First-principles data

compound	symmetry	system	theory	remark	result
Ti3Zr3N4	Cm	-	LAK	doubtful: it includes the strain energy of another functional's geometry	E_form -1.37 eV/atom
Si3CGe2	Cm	As dopant on a C site (site 2 of 2), 1-in-6 replacement	r2SCAN	-	density of states N(E) averaged over approximately EF ± 0.4 eV 0.089 states/eV per atom
ordered CrP0.5As0.5	Pmn2_1	(100)-oriented surface, 9.3-Å-thick slab	PET-OMat-S (machine-learned potential)	-	surface energy per unit area 1.65 J m-2
Li2AsPSe4	P1	-	PW91	-	me* 0.34 m₀
Ge2CSi3N8	Pm	-	LDA	-	computed energy gap 1.69 eV
HfNbCN	P-6m2	neutral missing N atom, periodic cell with 32 atoms	r2SCAN	-	density of states N(E) averaged over approximately EF ± 0.4 eV 0.242 states/eV per atom
layered LiCoO2	R-3m	neutral Co vacancy, 28-atom cell, from the pure elements	BLYP	-	ΔEf 2.26 eV
BaMg2Tl	Fm-3m	-	PBE+D3(BJ)	doubtful: it includes the strain energy of another functional's geometry	E_form -0.13 eV/atom
ReMoO6	P4/mmm	-	r2SCAN	-	computed energy gap 0.00 eV
ordered Hf0.5Ti0.5Si2	Amm2	(010)-oriented surface, 5.4-Å-thick slab	PBE	-	work function 4.47 eV
Mn5Fe3	I4/mmm	neutral missing Fe atom (next to 2 Fe and 10 Mn), periodic cell with 32 atoms	PBEsol	-	density of states N(E) averaged over approximately EF ± 0.4 eV 1.550 states/eV per atom; spin polarization near EF -0.49 %; total magnetic moment per cell 0.262 Bohr magnetons; largest atomic spin magnetic moment 0.193 Bohr magnetons
GaNbC2	P63mc	(10-10) surface, 14.9 Å film	PBE	-	conduction band minimum below the vacuum level 3.42 eV
WTiMo2Te8	Pm	-	PBE+D3(BJ)	-	V/N 24.2 Å3/atom
Ta3B2	-	(100)-oriented slab, ~9 Å thick	PBEsol	-	work function 4.26 eV
NbMo2CN2	P3m1	-	LDA	-	density of states N(E) averaged over approximately EF ± 0.4 eV 0.309 states/eV per atom
palladium	-	(10-10)-oriented slab, thickness ~9 Å, Pt replacing the outermost Pd atoms	PBE	-	density of states N(E) averaged over approximately EF ± 0.2 eV 1.494 states/eV per atom
Nb2CIn MAX phase	-	Ti dopant on a Nb site, 1-in-16 replacement	PBEsol	-	density of states N(E) averaged over approximately EF ± 0.4 eV 0.431 states/eV per atom
Si2GeO6	C222	-	PBEsol	-	density 2.830 g/cm3; mean nearest-neighbour distance 1.630 Å; lattice constant a 5.143 Å; b-axis lattice constant 9.047 Å; cell length c 5.670 Å; average distance from Si to its 4 nearest neighbors 1.618 Å
ordered SnAs0.75P0.25	Pm-3m	-	PBE+D3(BJ)	-	density of states N(E) averaged over approximately EF ± 0.4 eV 0.347 states/eV per atom; energy of mixing ΔE_mix (reference states: SnP and SnAs, both in space group Fm-3m) 11.12 meV/atom; VRH shear modulus G 40.06 GPa; isotropic Young's modulus in the Voigt–Reuss–Hill (VRH) scheme 101.4 GPa; maximum zone-centre phonon frequency ω_max of the modelled cell 177.7 cm-1; VRH Poisson's ratio 0.266
ordered Cd0.25Zn0.75S0.75Se0.25	R3m	-	r2SCAN	-	E_form -0.88 eV/atom
SiGe3H	-	2D sheet, F substituted for the outermost H atoms	PBEsol	doubtful: the gap is so narrow that the bands may be crossed or inverted	computed energy gap 0.14 eV
β-LiPb	Pm-3m	(110)-oriented surface, 22.7-Å-thick slab	r2SCAN	doubtful	density of states N(E) averaged over approximately EF ± 0.2 eV 0.315 states/eV per atom
MgPbO3	R3c	(11-20)-oriented surface, 10.8-Å-thick slab	PBEsol	-	mean nearest-neighbour distance 2.059 Å; film thickness t from the outermost nuclear positions 9.796 Å; minimum nearest-neighbour distance 2.009 Å
Ta2NbN3	P-62m	-	SevenNet-0 (machine-learned potential)	-	V/N 11.6 Å3/atom